Zn4Cu3Ag [P4/mmm, tetragonal], Cd(Cu) (site 3 of 3), 1/12 substitution; GGA-PBEsol; substitution energy E_sub 0.78 eV
TiIrSi [Pnma], Sn substituting for Ir, 1 in 8; HSE; substitution energy E_sub 3.55 eV
ZnAu4Sr2Si3 [C222, orthorhombic], Ge(Si) (5-fold site), 1/9 substitution; r2SCAN+SOC (remark: doubtful: it includes the strain energy of another functional's geometry); substitution energy E_sub -0.01 eV
GaNi5As [P4/mmm, tetragonal], Co(As), 1/4 substitution; GGA-PBEsol; substitution energy E_sub 3.18 eV
NiAs-type SnPt, Zr(Sn), 1/16 substitution; HSE; substitution energy E_sub -0.81 eV
NbTaAsP [Pc, monoclinic], Ti(Ta) (site 1 of 2), 1/8 substitution; r2SCAN+rVV10 (remark: doubtful); substitution energy E_sub -0.51 eV
In6SrBa4 [P-6m2, hexagonal], Al(In) (10-fold site), 1/18 substitution; HSE; substitution energy E_sub 0.49 eV
ordered GaTe0.5S0.5 [Cm, monoclinic], Zn(Ga) (site 1 of 6), 1/18 substitution; r2SCAN+rVV10; substitution energy E_sub 0.60 eV
kesterite ZnCu2GeTe4, S(Te), 1/16 substitution; HSE (remark: doubtful: it includes the strain energy of another functional's geometry); substitution energy E_sub -0.22 eV
Pt7MnSr2P3 [F222, orthorhombic], Sb(P) (4-fold site), 1/6 substitution; r2SCAN+rVV10 (remark: doubtful: it includes the strain energy of another functional's geometry); substitution energy E_sub 1.34 eV
ordered In0.25Al0.75N [Cmmm, orthorhombic], Sc(In), 1/4 substitution; r²SCAN; substitution energy E_sub -5.14 eV
CuPt2S4 [P2/m, monoclinic], Zn(Cu), 1/4 substitution; PET-MAD-S 1.6 (machine-learned potential); substitution energy E_sub -0.81 eV
InAg [P6/mmm, hexagonal], Au(Ag), 1/18 substitution; GGA-PBEsol; substitution energy E_sub -0.32 eV
tetragonal scheelite bismuth orthovanadate, Zr(V), 1/4 substitution; rev-vdW-DF2 (remark: doubtful: it includes the strain energy of another functional's geometry); substitution energy E_sub -0.62 eV
V8Nb3Zr [P3m1, trigonal], Ta(V) (site 2 of 4), 1/24 substitution; r²SCAN; substitution energy E_sub 0.17 eV
As2SSe2 [C2/m, monoclinic], Sb(As) (6-fold site), 1/12 substitution; MACE-MPA-0+D3(BJ) (machine-learned potential); substitution energy E_sub -0.19 eV